First-principles data

Formula & Symmetry & Case & Theory & Remark & Result \\
\hline
TaNbNi intermetallic & Fddd, #70 & - & r²SCAN & - & volume 16 Å³ per atom \\
AuCuF$_6$ (gold copper fluoride) & P2$_1$/c, #14 & (010) surface, film thickness 13.8 Å & GGA-PBEsol & - & mean distance to the nearest neighbour 1.903 Å; distance between the film's outermost nuclei 13.54 Å; shortest distance between two atoms 1.729 Å \\
VNb$_4$C$_2$N$_3$ & P3m1, #156 & - & vdW-DF3-opt1 & - & density of states within about 0.4 eV of the Fermi level 0.496 states/eV per atom \\
Zr$_3$TaSi$_2$ (zirconium tantalum silicide) & Fmm2, #42 & W$_\text{Ta}$, site fraction 1/6 & DFT-LDA & doubtful: it includes the strain energy of another functional's geometry & substitution energy 0.6 eV \\
ScIrCoB$_2$ (scandium iridium cobalt boride) & I$\bar{4}$m2, #119 & - & AM05 & - & density of states within about 0.4 eV of the Fermi level 0.484 states/eV per atom \\
BeCd$_4$Te$_5$ (beryllium cadmium telluride) & I$\bar{4}$, #82 & Se$_\text{Te}$ (next to 4 Cd), site fraction 1/20 & HSE & - & calculated widest gap near the Fermi level 1.948 eV; calculated gap between filled and empty levels 1.948 eV \\
Ag2Cu2In & R-3m & (10-11) surface, 10.0 Å film & r²SCAN & - & density of states within about 0.2 eV of the Fermi level 0.280 states/eV per atom \\
(100)-oriented ordered PbS$_{0.2}$Se$_{0.4}$Te$_{0.4}$ surface & Imm2, #44 & film thickness 8.8 Å & SG4 & - & ionization energy 4.4 eV \\